Calculated properties

- Cd₂Sn₂As₂BiSb in #5, under uniaxial strain of -1.2% in the [100] direction: SevenNet-l3i5+D3(BJ) (machine-learned potential) lowest optical phonon frequency at Γ (imaginary shown as negative) 28.32 1/cm
- NbWMoO₉ in #156: vdW-DF2 net spin moment 0.00 μB per atom
- CsTaO3 in R-3: DFT (r2SCAN) electron effective mass m* 0.98 mₑ
- AgCu₃Pt₂ in #156: DFT (r2SCAN) room-temperature resistivity 3.6 μΩ-cm
- AgTlS in #129: vdW-DF2 V/N 27.2 Å³/atom
- Ag₂N₂C₂SO in #6: DD-r²SCANH calculated E_gap 4.18 eV
- NiZrF6 in Fm-3m, +0.75% biaxial strain in the (001) plane: hybrid DFT (HSE06) maximum local spin moment 1.823 μ_B, E(ε) − E(0) 1.255 meV atom⁻¹, avg. in-plane stress (+ = tension) 1.623 GPa
- Zr₄Nb₄SnGe₃ in #38: PET-OMat-S (machine-learned potential) arithmetic mean of the Voigt and Reuss shear moduli 56.05 GPa, Young's modulus (Voigt–Reuss–Hill average) 147.9 GPa, maximum phonon frequency at Γ (simulation cell) 273.9 1/cm, Poisson's ratio νH in the Hill approximation 0.319, polycrystalline longitudinal elastic wave velocity vl 5.267 km s⁻¹, S-wave velocity of the polycrystalline material 2.714 km s⁻¹
- cubic antiperovskite Sr₃GeO: SevenNet-0 (machine-learned potential) (remark: without LO-TO splitting) highest optical phonon frequency at Γ 259 1/cm
- Ru₂NiAl₃ in #164, under an applied pressure of 2.5 GPa: DFT (PBEsol) (remark: without LO-TO splitting) highest optical phonon frequency at Γ 369 1/cm
- Ir₃Au in #65, using the Pt₃Au cell parameters: optB88-vdW average DOS within approximately ±0.2 eV of the Fermi level 1.718 states/eV per atom
- rock-salt ScN in #225, +3% equibiaxial strain in (110): OFR2 average DOS within approximately ±0.2 eV of the Fermi level 0.014 states/eV per atom, E(ε) − E(0) 28.75 meV atom⁻¹, avg. in-plane stress (+ = tension) 13.43 GPa